Simulation summary

SrRhGe3 [I4mm], external pressure of 10 GPa
functional: r2SCAN
(V − V0)/V0: -8.761 %

In2Al2N3As [Cmm2]
functional: r2SCAN+D4
ΔHf: -0.51 eV per atom

Cd4SSe3 [R3m], ε_biax = +2% in the (0001) plane
functional: r2SCAN
minimum optical phonon frequency ω_min at the Γ point (imaginary modes negative): 29.02 1/cm

Ga2AlP3 [C2221]
functional: r2SCAN+D4+SOC
remark: doubtful: it includes the strain energy of another functional's geometry
ΔHf: -0.59 eV per atom